First-principles data

gas-phase dissociative electron attachment e⁻ + Si(O)HMe → Si(O)Me⁻ + H
functional: r²SCAN-D4//ωB97X-D3(BJ)
remark: not checked against measurements
thermodynamic threshold (T = 0 K): 1.72 eV

(111) surface of silicon with every outermost atom terminated by a single hydrogen atom, etch step (*Si)GeH(OH)2 + HCl(g) → *SiH + GeHCl(OH)2(g) (HCl breaking the last Ge-Si back bond), cell area 1.15 nm²
functional: HSE06-D3(BJ)//r²SCAN+rVV10
remark: not checked against measurements
binding energy of the reactant to the surface (negative if bound): -0.39 eV
net energy change from isolated reactants to isolated products: -0.14 eV
reaction energy before product desorption (relative to isolated reactants): -0.45 eV
energy required to desorb the volatile reaction product: 0.31 eV